Relaxed structures from a DFT study of an O vacancy near the interface of orthorhombic HfO2(100) on amorphous SiO2

They can include metastable forms and reference structures, such as a clean host or a free molecule. Learned potentials proposed many of the starting structures, and made any amorphous part.

A periodic cell (Hf100O347Si74, charge +1, net moment 1 μB), relaxed in HSE06:
521
Lattice="11.312 11.2991 0 -11.2096 11.2991 0 0 0 25.829" pbc="T T T"
O -1.606 7.967 -0.002
O -0.074 10.208 0.018
O -1.558 19.277 0.001
O -0.051 21.519 0.043
O 6.768 12.386 0.149
O -1.919 13.088 0.05
O 2.883 6.018 0.158
O -6.322 7.631 0.223
O 4.952 7.657 0.227
O 2.928 17.303 0.161
O 0.357 6.768 0.307
O -4.02 8.838 0.257
O 7.25 8.865 0.269
O 9.327 13.219 0.316
O 0.399 18.071 0.309
O -8.82 10.912 0.378
O 2.463 10.921 0.385
O 4.922 15.448 0.416
O -6.314 15.482 0.391
Hf 2.452 13.134 0.946
Hf -2.131 15.461 0.943
Hf 1.149 16.265 0.948
Hf -2.18 4.119 0.958
Hf 1.094 4.97 0.979
Hf -8.834 13.131 0.957
Hf -7.718 9.284 1.078
Hf 3.555 9.302 1.095
Hf -0.001 8.564 1.182
Hf -4.458 10.675 1.232
Hf 0.043 19.871 1.194
Hf 4.618 5.897 1.295
Hf 6.805 10.701 1.264
Hf 4.673 17.164 1.299
Hf -3.059 7.373 1.394
Hf -0.785 11.889 1.396
Hf 10.467 11.905 1.44
Hf -5.373 14.118 1.353
Hf 5.93 14.097 1.353
Hf -3.015 18.695 1.395
O -2.51 10.711 1.713
O 8.753 10.71 1.758
O -6.993 12.92 1.775
O 4.272 12.911 1.792
O -0.359 14.983 1.806
O -0.391 3.708 1.857
O -4.702 6.191 1.877
O 1.859 8.432 1.892
O -4.646 17.49 1.867
O 1.906 19.729 1.892
O 0.935 1.088 2.448
O 2.01 3.384 2.441
O -5.944 10.054 2.381
O 5.314 10.053 2.401
O 0.984 12.386 2.43
O -3.549 14.622 2.356
O 7.718 14.626 2.424
O 2.048 14.693 2.428
O -1.371 7.906 2.545
O -1.328 19.203 2.55
O -2.404 5.594 2.573
O 3.198 5.56 2.647
O -7.112 7.878 2.64
O 4.155 7.868 2.641
O -0.277 10.2 2.649
O -4.739 12.319 2.647
O -2.346 16.886 2.551
O 6.51 12.318 2.722
O 3.247 16.862 2.652
O -0.219 21.486 2.675
O 0.718 6.127 2.936
O 0.764 17.418 2.927
O -3.78 8.646 2.97
O 7.479 8.634 2.986
O -8.241 10.693 3.014
O 3.018 10.684 3.015
O -1.465 12.932 3.037
O -5.923 15.301 3.004
O 5.337 15.319 3.019
O -1.495 1.624 3.115
Hf 0.252 2.835 3.616
Hf -4.227 5.097 3.642
Hf 2.416 7.297 3.611
Hf -6.612 11.808 3.586
Hf 4.642 11.813 3.602
Hf 0.305 14.132 3.588
Hf -4.176 16.403 3.631
Hf 2.467 18.593 3.61
Hf -2.024 9.654 3.697
Hf 9.236 9.659 3.715
Hf 3.408 4.055 4.012
Hf -0.997 6.279 4.015
Hf -5.625 8.553 3.953
Hf 5.635 8.559 3.962
Hf -10 10.831 3.977
Hf 1.257 10.834 3.965
Hf -3.293 13.102 3.985
Hf 7.968 13.109 4.021
Hf 3.466 15.357 4.013
Hf -0.94 17.578 4.011
O -0.956 4.227 4.523
O -5.454 6.504 4.477
O 5.805 6.496 4.466
O 1.245 8.753 4.491
O -3.197 11.062 4.497
O 8.067 11.058 4.528
O -7.718 13.261 4.451
O 3.536 13.267 4.457
O -0.91 15.519 4.495
O 1.3 20.047 4.498
O 0.512 1.279 5.015
O -1.731 8.076 5.037
O -6.214 10.316 4.998
O 5.044 10.317 5.015
O 0.552 12.584 4.993
O -3.933 14.85 5.011
O -1.678 19.372 5.044
O 2.737 5.801 5.104
O 7.321 14.858 5.051
O 2.788 17.102 5.106
O 1.672 3.532 5.211
O -2.824 5.806 5.198
O -7.333 8.049 5.234
O 3.926 8.049 5.235
O -0.59 10.339 5.232
O 1.716 14.833 5.205
O -2.776 17.103 5.184
O -0.536 21.635 5.248
O -5.057 12.594 5.266
O 6.205 12.595 5.306
O 0.176 6.516 5.717
O -4.334 8.797 5.665
O 6.921 8.793 5.673
O -8.803 11.043 5.708
O 2.451 11.048 5.703
O -2.082 13.317 5.715
O 4.703 15.55 5.711
O -6.55 15.55 5.699
O 0.224 17.807 5.713
O 9.179 13.324 5.751
Hf 0.069 8.6 6.25
Hf -2.197 4.072 6.285
Hf 4.549 6.32 6.263
Hf -4.441 10.852 6.252
Hf 6.82 10.852 6.27
Hf -8.919 13.085 6.262
Hf 2.34 13.09 6.258
Hf -2.145 15.364 6.264
Hf 4.601 17.619 6.265
Hf 0.121 19.896 6.256
Hf -3.182 7.398 6.582
Hf -7.628 9.635 6.598
Hf 3.63 9.64 6.601
Hf -0.896 11.926 6.589
Hf 10.367 11.926 6.602
Hf -5.383 14.162 6.637
Hf 1.404 16.408 6.647
Hf -3.128 18.696 6.583
Hf 1.351 5.112 6.65
Hf 5.877 14.167 6.655
O -4.867 6.207 7.104
O 1.906 8.524 7.123
O -2.627 10.785 7.145
O -4.816 17.506 7.096
O 1.96 19.82 7.125
O -0.368 3.961 7.163
O 8.635 10.79 7.163
O -7.098 13.034 7.167
O 4.152 13.039 7.179
O -0.323 15.256 7.151
O 0.825 1.133 7.577
O -1.402 7.93 7.621
O -5.87 10.202 7.622
O 5.386 10.203 7.635
O 0.87 12.434 7.568
O -1.351 19.227 7.625
O 3.139 5.641 7.67
O -3.61 14.724 7.677
O 7.653 14.726 7.703
O 3.189 16.939 7.672
O -2.52 5.665 7.815
O -7.003 7.941 7.834
O 4.257 7.944 7.833
O -0.271 10.176 7.791
O -2.469 16.96 7.807
O -0.217 21.471 7.799
O 1.979 3.377 7.909
O -4.716 12.453 7.923
O 6.54 12.455 7.945
O 2.022 14.678 7.913
O 0.763 6.24 8.334
O -3.764 8.528 8.317
O 7.496 8.527 8.318
O 0.811 17.536 8.331
O -1.524 1.74 8.413
O -8.195 10.778 8.353
O 3.061 10.779 8.356
O -1.48 13.04 8.395
O -5.975 15.236 8.4
O 5.283 15.239 8.414
Hf 0.179 2.868 8.927
Hf -4.344 5.193 8.892
Hf 2.493 7.4 8.858
Hf -2.074 9.697 8.851
Hf 9.188 9.698 8.86
Hf -6.49 11.934 8.924
Hf 4.766 11.936 8.937
Hf 0.224 14.165 8.921
Hf -4.295 16.492 8.881
Hf 2.544 18.692 8.858
Hf -10.042 10.778 9.133
Hf 1.214 10.779 9.132
Hf -1.094 6.394 9.167
Hf -1.045 17.689 9.165
Hf 3.412 4.017 9.33
Hf -5.583 8.663 9.27
Hf 5.677 8.669 9.274
Hf -3.317 13.211 9.319
Hf 7.946 13.212 9.332
Hf 3.459 15.311 9.338
O 1.204 8.73 9.642
O 1.258 20.027 9.642
O -5.588 6.572 9.672
O 5.674 6.573 9.667
O -0.983 4.33 9.815
O -0.933 15.624 9.813
O -3.028 11.213 9.927
O 8.238 11.215 9.94
O -7.694 13.247 9.961
O 3.559 13.245 9.975
O 0.629 1.216 10.086
O 0.672 12.517 10.083
O 2.719 5.812 10.232
O -1.703 8.136 10.211
O -6.121 10.428 10.214
O 5.138 10.432 10.227
O 2.765 17.105 10.234
O -1.65 19.431 10.211
O -0.601 10.338 10.329
O -0.545 21.636 10.332
O -2.882 5.948 10.373
O -3.939 14.996 10.374
O 7.323 14.998 10.388
O -2.834 17.245 10.37
O -7.394 8.16 10.504
O 3.867 8.166 10.507
O 1.602 3.526 10.605
O -5.057 12.747 10.578
O 6.207 12.75 10.595
O 1.647 14.82 10.617
O -4.293 8.916 10.938
O 6.971 8.92 10.939
O -0.001 6.543 10.999
O -6.577 15.588 11.028
O 4.684 15.586 11.033
O 0.048 17.833 10.998
O -2.152 2.2 11.13
O -8.999 10.815 11.093
O 2.246 10.813 11.097
O -2.109 13.495 11.119
Hf 4.44 6.381 11.413
Hf 0.117 8.635 11.418
Hf 4.488 17.673 11.416
Hf 0.171 19.928 11.414
Hf -2.254 4.257 11.473
Hf -9.045 12.847 11.487
Hf 2.201 12.845 11.498
Hf -2.209 15.555 11.469
Hf -4.559 10.923 11.629
Hf 6.703 10.925 11.643
Hf -1.27 11.705 11.649
Hf 9.997 11.707 11.652
Hf 1.227 5.253 11.833
Hf -3.061 7.532 11.819
Hf 1.267 16.54 11.841
Hf -3.009 18.832 11.818
O -4.904 6.332 12.135
Hf -5.322 14.339 12.076
Hf 5.937 14.341 12.089
O -4.852 17.639 12.133
O 1.809 8.214 12.278
Hf -7.922 9.46 12.271
Hf 3.332 9.472 12.287
O 1.864 19.505 12.271
O -0.444 3.977 12.494
O -0.415 15.268 12.511
O 0.287 1.479 12.587
O -2.833 11.041 12.552
O 8.433 11.049 12.56
O 0.32 12.772 12.591
O 3.004 5.794 12.803
O 3.049 17.076 12.804
O -1.399 8.159 12.867
O -0.31 10.285 12.905
O -7.744 12.314 12.935
O 3.503 12.293 12.938
O -1.345 19.459 12.86
O -0.249 21.586 12.902
O -2.503 5.784 12.957
O -6.1 10.357 13.033
O 5.16 10.357 13.05
O -2.453 17.085 12.959
O -6.661 7.709 13.133
O 4.601 7.718 13.135
O -5.131 12.559 13.084
O 6.122 12.561 13.096
O -3.758 15.09 13.19
O 7.503 15.088 13.202
O 1.896 3.268 13.256
O 1.906 14.556 13.284
Si 0.283 2.864 13.396
Si 0.294 14.146 13.42
Si -5.181 7.197 13.545
Si 6.081 7.205 13.545
O -3.995 8.239 13.521
O 7.27 8.243 13.52
O -6.667 14.717 13.559
O 4.562 14.7 13.554
Si -6.428 11.808 13.74
O 0.804 5.833 13.755
Si 4.825 11.811 13.752
O 0.849 17.13 13.758
Si -0.955 9.259 13.999
Si -0.892 20.556 13.991
Si -3.46 5.138 14.12
O -8.534 9.844 14.14
Si -3.415 16.437 14.115
O 2.716 9.846 14.159
Si 2.281 6.114 14.295
Si 2.329 17.4 14.294
Si 3.172 3.506 14.362
Si 3.198 14.79 14.371
O -4.799 5.983 14.592
O -4.75 17.285 14.588
O -0.28 2.667 14.846
O 0.315 8.715 14.82
O -0.333 13.917 14.85
O 0.38 20.004 14.802
O 2.901 4.884 15.15
O -2.078 9.604 15.116
O 9.197 9.599 15.108
Si 1.955 20.203 15.14
O 2.541 7.427 15.172
Si 1.889 8.914 15.163
O 2.937 16.17 15.157
O 2.607 18.718 15.156
O -6.436 11.967 15.37
O 4.814 11.979 15.379
O -2.571 4.99 15.457
O 2.903 13.635 15.468
O -8.32 13.659 15.473
O -2.543 16.27 15.465
O -10.829 11.598 15.964
O 0.413 11.594 15.955
Si -0.243 1.762 16.18
Si -0.214 13.049 16.211
Si -7.074 13.121 16.342
Si 4.154 13.126 16.349
O -1.793 7.363 16.431
O -1.716 18.644 16.405
O -6.095 14.422 16.522
O 5.089 14.46 16.515
Si -2.065 8.952 16.613
O 9.523 12.863 16.602
Si -1.991 20.233 16.599
Si -1.876 5.776 16.702
O -9.42 9.515 16.657
O 1.815 9.529 16.684
Si -1.818 17.065 16.688
O -1.712 12.8 16.782
O -0.478 5.031 17.048
O -0.409 16.334 17.008
Si 0.575 10.464 17.127
Si 0.661 21.751 17.117
O 0.55 2.635 17.283
O 0.623 13.958 17.25
O 7.526 14.412 17.285
O 7.804 9.131 17.416
O -0.821 9.658 17.388
O -3.683 14.361 17.407
O -0.742 20.945 17.37
O -3.462 9.202 17.456
Si 6.064 14.908 17.723
Si 8.708 13.493 17.841
Si -5.159 14.878 17.755
O -7.501 12.684 17.855
O 3.737 12.689 17.861
Si -2.478 13.506 18.012
Si -0.202 3.816 18.096
O -2.661 5.584 18.083
Si -0.086 15.153 18.076
O 6.118 16.482 18.137
O -2.578 16.868 18.088
O -5.11 16.455 18.153
O -10.286 11.265 18.473
O 0.862 11.331 18.473
O -1.557 3.113 18.678
O 8.046 12.297 18.686
O -1.41 14.473 18.75
Si -4.163 8.943 18.917
Si 7.104 8.897 18.882
Si -3.946 5.829 18.986
O -3.11 12.422 19.029
O 5.597 14.074 19.022
Si -3.86 17.102 18.997
O -5.67 14.071 19.054
O 5.489 9.026 19.164
O -5.773 9.103 19.207
O 0.712 4.298 19.312
O -3.949 7.402 19.29
O 7.343 7.368 19.312
Si -6.962 13.152 19.324
Si 4.307 13.157 19.323
O 0.849 15.67 19.255
O 1.325 6.861 19.655
O 1.404 18.225 19.67
O 7.808 9.945 19.89
O 10.074 11.276 19.937
Si 8.496 11.399 19.943
Si 0.408 22.237 19.927
O 0.63 9.335 19.987
O -3.456 9.968 19.969
Si 0.404 10.911 19.959
O 4.777 11.852 20.125
O 0.601 20.663 20.093
O -1.141 11.196 20.218
Si -2.705 11.37 20.173
O -6.475 11.861 20.15
Si 1.219 5.401 20.342
Si 1.289 16.755 20.333
O -3.796 5.083 20.402
O 3.126 8.675 20.415
O -8.159 8.781 20.425
O -7.922 13.944 20.381
O 3.348 13.963 20.373
O -3.736 16.335 20.421
Si 1.588 8.192 20.536
Si -6.555 8.805 20.615
Si 4.729 8.761 20.59
Si 1.628 19.549 20.573
O 2.706 5.09 20.875
O 2.743 16.417 20.913
O 1.18 11.716 21.098
O -10.226 11.774 21.115
O 5.164 15.613 21.22
O -6.064 7.445 21.338
O 5.24 7.414 21.341
O 8.12 12.181 21.279
O -6.073 15.527 21.292
Si 3.581 3.876 21.429
Si 3.642 15.197 21.417
O 0.25 5.48 21.641
O -3.085 12.04 21.632
O 0.278 16.822 21.606
O -6.173 9.935 21.729
O 5.108 9.906 21.674
Si -6.558 11.482 21.717
Si 4.791 11.478 21.701
Si -4.591 15.922 21.715
Si 6.663 15.91 21.683
O 1.053 7.925 22.045
O 1.154 19.23 22.09
O 7.342 14.567 22.24
O -3.859 14.562 22.314
O 3.391 11.738 22.404
O -7.97 11.751 22.365
Si 7.351 12.973 22.413
Si 1.815 11.947 22.548
Si -9.55 11.973 22.548
O 5.862 12.367 22.513
Si -4.031 12.996 22.454
O -5.499 12.418 22.565
O -4.751 5.765 22.818
Si 0.472 6.601 22.795
O -4.684 17.063 22.848
Si 0.526 17.904 22.796
Si -5.79 7.006 22.876
Si 5.489 7.023 22.892
O 3.335 3.669 23.018
O 3.422 14.971 23.011
O 1.468 13.415 23.132
O 1.364 2.141 23.155
O -0.889 6.729 23.649
O 4.112 6.689 23.643
O -10.043 10.883 23.648
O 1.276 10.868 23.64
O -0.841 18.048 23.641
O 4.145 17.975 23.634
O -5.083 8.207 23.726
O 6.194 8.222 23.738
O 1.641 6.229 23.825
O 8.176 12.713 23.784
O 1.674 17.493 23.837
Si 2.486 2.848 24.131
Si 2.572 14.145 24.116
Si 2.838 6.96 24.645
Si 2.88 18.238 24.641
O -7.909 13.04 24.952
O 3.376 13.045 24.956
O 2.673 8.484 25.146
O 2.713 19.765 25.141
Si -1.104 6.422 25.243
Si -5.395 8.658 25.225
Si 5.878 8.693 25.233
Si -10.125 11.061 25.235
Si 1.172 11.053 25.224
Si -3.35 13.24 25.207
Si -1.053 17.743 25.234
Si 7.966 13.23 25.268
O 1.866 3.571 25.499
O -0.615 4.784 25.521
O 1.918 14.867 25.473
O -0.575 16.096 25.494
O -6.063 10.085 25.601
O 5.205 10.112 25.619
O -3.787 14.731 25.558
O 7.47 14.725 25.622
O 0.652 12.516 25.739
O 0.577 1.226 25.756
O -2.651 5.883 25.797
O -4.515 12.324 25.81
O -2.608 17.2 25.784
